{"formula": "PbNiO3", "sg": "R-3", "xc": "r2SCAN+U", "ΔH_f [eV/atom]": -1.11}
{"formula": "Rb2TeSeS", "sg": "Cc", "xc": "r2SCAN+rVV10", "density [g/cc]": 4.11, "E_hull (compound itself excluded from the hull) [meV/atom]": 3, "cohesion energy [eV/atom]": 2.98}
{"formula": "Au3InO6", "sg": "C2/m", "xc": "AMSET without the carriers' screening of phonons (r2SCAN's bands fitted to HSE06's, with spin-orbit coupling)", "n-type carrier mobility at 900 K computed with AMSET [cm²/Vs]": 5, "maximum n-type power factor at 900 K (AMSET) [μW/(cm K²)]": 8.5, "AMSET-predicted Seebeck coefficient α at 900 K for 10¹⁹ cm⁻³ electron doping [μV K⁻¹]": -481, "maximum n-type thermoelectric figure of merit at 900 K for an assumed κ_L": 0.55, "electron mobility μ_e at 900 K along the second-highest-mobility axis (AMSET) [cm²/Vs]": 7, "polar optical phonon scattering rate of electrons in the pure crystal at 900 K [per ps]": 379.4}
{"formula": "Ga3(SeO4)2F5", "sg": "C2/c", "xc": "a calculation of effective masses (r2SCAN on HSE06's structure, without spin-orbit coupling)", "remark": "or more", "m_h* along the heaviest direction [m_0]": 50}
{"formula": "Y2Cu3Zn8Ga6", "sg": "R-3m", "case": "(01-12) surface plane", "xc": "PBEsol", "specific surface energy [J/m^2]": 1.14}
{"formula": "ZnCo2Se4", "sg": "Fd-3m", "case": "temperature: 600, bands: hse06, carriers: electrons, doping: 19", "xc": "strained cells' levels (r2SCAN, without spin-orbit coupling)", "electron deformation potential [eV]": 2.1}
{"formula": "AlBS3", "sg": "P63", "xc": "r²SCAN", "TDDFT reflectance at 58.4 nm [%]": 6, "TDDFT reflectance at 30.4 nm [%]": 0.17, "TDDFT absorption depth at 58.4 nm [nm]": 21.3, "TDDFT absorption depth at 30.4 nm [nm]": 300.0}
{"formula": "LuHfPt2Sn2", "sg": "I-42d", "case": "(110) surface plane", "xc": "r²SCAN", "specific surface energy [J/m^2]": 1.59}
{"formula": "Mn2CoAl3", "sg": "P4/mmm", "xc": "phonons alone in PBEsol, with the spins held in order, at 300 K", "remark": "relaxed again to a c axis 7% shorter than its try's", "electron-phonon resistivity ρ_e-ph at T = 300 K [uOhm cm]": 20.00, "electron MFP for e-ph scattering ℓ_e-ph(300 K) [nm]": 10.5}
{"formula": "MoO2F", "sg": "Imma", "xc": "r²SCAN", "compression modulus [GPa]": 189}
{"formula": "LiZr2RhIrCuSn2", "sg": "R3m", "case": "temperature: 600, bands: hse06, carriers: holes, doping: 19", "xc": "phonons at Γ and the response to a field (r2SCAN+rVV10)", "static dielectric constant ε_s (AMSET input)": 36.7, "effective energy of the polar optical phonons [meV]": 19}
{"formula": "sulvanite Cu3VS4", "case": "temperature: 300", "xc": "HSE06", "BTE-predicted c-direction phonon thermal conductivity κ_ph at 300 K in HSE06 [W/(m·K)]": 7.73}
{"formula": "ScBeB2", "sg": "Cmcm", "xc": "r²SCAN", "ΔH_f [eV/atom]": -0.64}
{"formula": "NaNO", "sg": "P21/c", "xc": "HSE06", "calculated band gap E_g [eV]": 4.88}
{"formula": "YSc2O4", "sg": "Cmcm", "xc": "r2SCAN, for the best-conducting or the mean polarisation", "photon energy for an interband contribution of 1 to the imaginary permittivity (light polarized along the best-conducting direction or polarization-averaged) [eV]": 0.49, "ħω_p of the lowest plasmon (most conductive polarisation or polarisation average) [eV]": 2.25}
{"formula": "KAcS2", "sg": "P4/mmm", "xc": "r2SCAN+rVV10", "shear modulus G [GPa]": 20, "modulus of elasticity in tension [GPa]": 53}
{"formula": "Cu2SiTe2Se", "sg": "Cmc21", "xc": "Boltzmann equation in r2SCAN", "relative coherence contribution to the lattice thermal conductivity at 300 K (BTE, r2SCAN) [%]": 1.92, "κ_L,max/κ_L,min at 300 K (r2SCAN, BTE)": 1.07, "minimum principal component of κ_ph(300 K) from the BTE at the r²SCAN level [W/(m·K)]": 4.82, "mean relative phonon linewidth at 300 K (BTE, r2SCAN) [%]": 1.48, "BTE-calculated mean phonon thermal conductivity κ_ph at 300 K using the r²SCAN functional [W/(m·K)]": 4.97}
{"formula": "Sc4SbTe3", "sg": "Pm-3m", "xc": "r²SCAN", "volume [Å3/atom]": 25.4}
{"formula": "Au2SiTe3", "sg": "Cc", "xc": "r2SCAN+rVV10", "density [g/cc]": 8.00, "E_hull (compound itself excluded from the hull) [meV/atom]": 72, "cohesion energy [eV/atom]": 3.34}
{"formula": "Be2PdSe3", "sg": "P42/mmc", "case": "temperature: 300", "xc": "Boltzmann equation in r2SCAN", "mean phonon thermal conductivity at 300 K calculated with the r2SCAN functional [W/(m·K)]": 30.9, "minimum principal component of κ_ph(300 K) from the BTE at the r²SCAN level [W/(m·K)]": 11.68, "κ_L,max/κ_L,min at 300 K (r2SCAN, BTE)": 3.46, "mean relative phonon linewidth at 300 K (BTE, r2SCAN) [%]": 0.32, "relative coherence contribution to the lattice thermal conductivity at 300 K (BTE, r2SCAN) [%]": 0.44}
{"formula": "ScGaO3", "sg": "C2/m", "case": "temperature: 300, grain: 20", "xc": "Boltzmann equation in PET-MAD, on a structure that the potential relaxed and DFT didn't", "MLIP-BTE fraction of phonon thermal conductivity arising from intermode tunneling at 300 K [%]": 1.59, "proportion of heat-carrying phonon scattering due to 4-phonon interactions at 300 K (Peierls-Boltzmann equation, machine-learning force field) [%]": 4.3, "MLIP-BTE mean free path Λ_50 at 50% thermal conductivity accumulation at 300 K [nm]": 51.8, "aa component of the lattice thermal conductivity tensor at 300 K (phonon Boltzmann equation, ML interatomic potential) [W/(m·K)]": 13.40, "lattice thermal conductivity along the b axis at 300 K from the Boltzmann transport equation with a machine-learning potential [W/(m·K)]": 28.71, "κ_ph ∥ c (300 K, BTE, ML potential) [W/(m·K)]": 16.35}
{"formula": "L10 PdZn", "xc": "r²SCAN", "compression modulus [GPa]": 162}
{"formula": "TaMo", "sg": "Cmmm", "xc": "r2SCAN, from the Fermi surface", "average unscreened plasma frequency [eV]": 6.63}
{"formula": "La2Ta3O8S2", "sg": "Pnnm", "xc": "HSE06", "calculated smallest valence-to-conduction band separation at the same k-point [eV]": 1.84, "bandgap calculated with spin–orbit coupling (SOC) [eV]": 1.81}
{"formula": "Hf2Pt2InSb", "sg": "I-42d", "xc": "r²SCAN", "density [g/cc]": 12.77, "E_hull (compound itself excluded from the hull) [meV/atom]": -118, "cohesion energy [eV/atom]": 5.88}
{"formula": "AlSb", "sg": "F-43m", "case": "temperature: 300, mass of: Al, mass: 9.0", "xc": "Boltzmann equation in r2SCAN+rVV10, with Al's mass set to 9", "average lattice thermal conductivity at 300 K (BTE, r2SCAN) with the atomic mass of one element changed [W/(m·K)]": 64.87, "maximum directional κ_L at 300 K from the r2SCAN phonon Boltzmann transport equation with one element's mass modified [W/(m·K)]": 64.87, "lattice thermal conductivity along the least conductive direction at 300 K (BTE, r2SCAN, one element's atomic mass modified) [W/(m·K)]": 64.87, "κ_lat anisotropy ratio (max/min) at 300 K from the r2SCAN phonon BTE with mass substitution on a single element": 1.00, "mean phonon thermal conductivity of the isotopically pure crystal at 300 K from the Boltzmann transport equation in r2SCAN, with the mass of one element altered [W/(m·K)]": 69.87, "average phonon linewidth-to-frequency ratio at 300 K from the r2SCAN Boltzmann transport equation with the mass of one element modified [%]": 0.32}
{"formula": "CsCdTe2", "sg": "P21/c", "case": "(101) surface plane", "xc": "r2SCAN+rVV10", "remark": "perhaps lowered by a distortion", "specific surface energy [J/m^2]": 0.20}
{"formula": "Sc3S4", "sg": "Pm-3m", "case": "spin-orbit: if heavy", "xc": "phonons alone in r2SCAN, at 300 K", "electron-phonon resistivity ρ_e-ph at T = 300 K [uOhm cm]": 22.62, "r2SCAN electron mean free path at 300 K, including any spin-orbit correction [nm]": 10.6}
{"formula": "SrNi2Sb4", "sg": "I4/mmm", "xc": "r²SCAN", "shear modulus G [GPa]": 14, "modulus of elasticity in tension [GPa]": 39}
{"formula": "SrHfO3", "sg": "Pnma", "case": "(121) surface", "xc": "r²SCAN", "specific surface energy [J/m^2]": 1.43}
{"formula": "Bi2MgSnSeS4", "sg": "P3m1", "xc": "r²SCAN", "compression modulus [GPa]": 29}
{"formula": "TiGeO4", "sg": "Cmmm", "xc": "r2SCAN+rVV10", "compression modulus [GPa]": 247}